Br2 Mg1 P2 Y2 (R3m) by GGA-PBE -> ΔHf -1.33 eV per atom
Sr2SnNbO6 (P4/mmm) by DFT-LDA -> ΔHf -3.02 eV per atom
Zr3CN2 (C2/m) by PET-OMAD-S (machine-learned potential) -> ΔHf -1.68 eV per atom
Pt1 Te4 V1 (P2/m) by r2SCAN+rVV10 (remark: doubtful: it includes the strain energy of another functional's geometry) -> ΔHf -0.39 eV per atom
La3Sn (Pm-3m) by DFT-LDA -> ΔHf -0.51 eV per atom
Al2 Bi1 La1 O6 (R32) by DFT-LDA -> ΔHf -3.14 eV per atom
ordered Hf0.25Zr0.5Ti0.25Se2 (I-42m) by MACE-MPA-0 (machine-learned potential) -> ΔHf -1.01 eV per atom
β-LaSc3B4O12 (R32) by GGA-PBE (remark: doubtful: it includes the strain energy of another functional's geometry) -> ΔHf -3.10 eV per atom
BaCaTi2O6 (Amm2) by GGA-PBE -> ΔHf -3.12 eV per atom
Ga3 Sr1 (Pm-3m) by MS2 (remark: doubtful: it includes the strain energy of another functional's geometry) -> ΔHf -0.16 eV per atom
Ge3 S1 Se1 Te1 (P3m1) by GGA-PBE -> ΔHf -0.16 eV per atom
ordered InP0.5Sb0.5 (P-4m2) by DFT-LDA -> ΔHf -0.11 eV per atom
Hf2VCN2 (Immm) by PET-MAD-S 1.6 (machine-learned potential) -> ΔHf -1.44 eV per atom
Mg7Sn (P-6m2) by LAK (remark: doubtful: it includes the strain energy of another functional's geometry) -> ΔHf 0.00 eV per atom
BeCuO2 (I-42d) by MACE-MPA-0 (machine-learned potential) -> ΔHf -1.65 eV per atom
CsAuSe (Cmcm) by r²SCAN -> ΔHf -0.90 eV per atom